DFT results

We ran r2SCAN on r2SCAN+rVV10 geometries on an unsupported 6-cation-layer Hf$_{0.5}$Zr$_{0.5}$O$_2$ (101) slab cleaved from the tetragonal P42/nmc phase (indexed on a 3.6 × 3.6 × 5.2 Å cell, Hf and Zr in alternate planes, bare, doped with 2 N for O and 1 O vacancy per 45 Å² cell, dopants in the middle layers) (remark: not checked against measurements; the doped film is only metastable; includes a rearrangement of a face) and found that its absolute value of the change in the vacuum potential jump on dopant incorporation is 0.30 eV.